Calculated properties

## Ti-substituted β-Ga2O3 (C2/m, Ti on Ga sites, Ti/(Ti+Ga) = 8.33 at.%, 3.2×10²¹ cm⁻³), neutral dopant in a periodic supercell, site coordinated by 6 O, undoped r2SCAN lattice parameters, without SOC
LAK on r2SCAN geometries results
remark: not checked against measurements
mean energy of the minority-spin Ti d level in the conduction band (above the valence band edge): 6.32 eV
bottom of the minority-spin Ti d level in the conduction band (above the valence band edge): 5.21 eV
top of the minority-spin Ti d level in the conduction band (above the valence band edge): 8.51 eV
minority-spin Ti d-level occupancy in the CB: 0.0 %
share on Ti of the minority-spin Ti d level in the conduction band: 65 %